DFT results

## FeMnVZn [#216]
r2SCAN results
remark: doubtful
volume per atom: 13 Å3/atom

## F₆NO₂P [#12]
rev-vdW-DF2 results
remark: doubtful
mh* (harmonic average over directions): 9.158 mₑ

## Nb2Mo5 [C2/m]
r2SCAN results
volume per atom: 16 Å3/atom

## CH₄N₂Se [#129], external pressure of 0.5 GPa
GW (G0W0 from r²SCAN) results
calculated VBM–CBM gap: 6.4 eV